Computed values

Q: What does r2SCAN+U give for KFe2Ge4O11(OH) (C2/m)?
A: The magnetic moment is 0.00 μB/atom.

Q: What does r2SCAN+rVV10 give for SiSe3 (P21/c)?
A: The mean atomic volume is 26.8 Å³/atom.